According to optB88-vdW, tetragonal intermetallic TaZnAl$_{2}$ (#123) (remark: doubtful: it includes the strain energy of another functional's geometry) has a formation energy of -0.15 eV/atom.

According to r2SCAN, cubic cesium sodium iridium oxide (Cs$_{2}$NaIrO$_{6}$) (#225) has a formation energy of -1.12 eV/atom.

At the PBEsol level, monoclinic intermetallic Co$_{6}$PtNi (#12) shows a formation energy of -0.01 eV/atom.

According to r2SCAN, tetragonal intermetallic CrPt$_{2}$Ni (#119) (remark: doubtful) has a formation energy of -0.24 eV/atom.

According to rMS-RPBEl, trigonal barium zinc oxide (Ba$_{2}$ZnO$_{3}$) (#164) has a formation energy of -1.76 eV/atom.

According to LDA, CuPtNiGa (P4/nmm) (remark: doubtful: it includes the strain energy of another functional's geometry) has a formation energy of -0.29 eV/atom.

At the r2SCAN level, orthorhombic Pb$_{4}$SSe$_{2}$Te (#67) shows a formation energy of -0.60 eV/atom.

At the SevenNet-0+D3(BJ) (machine-learned potential) level, triclinic C$_{18}$H$_{12}$ClN$_{3}$O$_{3}$ (#2) shows a formation energy of -0.17 eV/atom.

According to PBEsol, orthorhombic intermetallic Cr$_{2}$NiSn$_{3}$ (#65) has a formation energy of 0.10 eV/atom.

According to AM05, Ca2SSe (I-42d) has a formation energy of -1.86 eV/atom.

At the MACE-MPA-0 (machine-learned potential) level, Br1 Na1 O2 (#15) shows a formation energy of -0.79 eV/atom.

At the r2SCAN level, orthorhombic intermetallic TaNb (#25) shows a formation energy of 0.00 eV/atom.

At the r2SCAN+rVV10 level, Co3Pt2Ni3 (R-3m) (remark: doubtful: it includes the strain energy of another functional's geometry) shows a formation energy of 0.00 eV/atom.

At the LDA level, tetragonal intermetallic HfPdAu (#107) (remark: doubtful: it includes the strain energy of another functional's geometry) shows a formation energy of -0.81 eV/atom.

At the SevenNet-0 (machine-learned potential) level, Rh3NiAl4 (P4/mmm) shows a formation energy of -0.99 eV/atom.

According to PBEsol, tetragonal zirconium antimonide (Zr$_{3}$Sb) (#82) has a formation energy of -0.54 eV/atom.

According to r2SCAN+rVV10, triclinic lead tin telluride (PbSnTe$_{2}$) (#2) (P$\bar{1}$-ordered) (remark: doubtful: it includes the strain energy of another functional's geometry) has a formation energy of -0.35 eV/atom.

According to PBEsol, hexagonal hafnium zirconium sulfide (HfZr$_{5}$S$_{6}$) (#189) has a formation energy of -1.48 eV/atom.

At the r2SCAN level, Cu2ZnSiTe4 (Aem2) shows a formation energy of -0.17 eV/atom.

According to r2SCAN+rVV10, monoclinic silver pyrosilicate (Ag$_{6}$Si$_{2}$O$_{7}$) (#12) (remark: doubtful: it includes the strain energy of another functional's geometry) has a formation energy of -1.30 eV/atom.

At the SCAN level, 1T-phase tungsten diselenide (remark: doubtful: it includes the strain energy of another functional's geometry) shows a formation energy of -0.21 eV/atom. When WSe2 (P63/mmc) is measured, the formation enthalpy is -0.6571 eV/atom (298.15 K, third-law evaluation of vapour pressures at 1173-1423 K, uncertainty 10 kJ/mol, Knudsen effusion).

According to SCAN, orthorhombic thorium oxydifluoride (ThOF$_{2}$) (#59) has a formation energy of -4.29 eV/atom. In experiments on ThOF2 (phase not stated), the formation enthalpy is -401 kcal/mol (298 K).

At the vdW-DF-C09 level, tetragonal magnesium mercury zinc telluride (MgHg$_{2}$ZnTe$_{4}$) (#82) shows a formation energy of -0.31 eV/atom.

At the PET-OMat-S (machine-learned potential) level, 2H-tantalum ditelluride (remark: doubtful: it includes the strain energy of another functional's geometry) shows a formation energy of -0.34 eV/atom.